DFT results

formula	space group	functional	magnetization M [μB per atom]
Bi1 K1 O6 Tc2	R3	r2SCAN+rVV10	0.00
B2 LuAg	-	r2SCAN	0.00
Au1 Cl3 K1	C2/m	r2SCAN+rVV10	0.00
CuHg2Te2I	Cmc21	r2SCAN+rVV10	0.00